Computed values

PBEsol with spin-orbit coupling run on tetragonal BiLaOS2 finished: inversion energy by PBEsol (negative if inverted) = 3.00 eV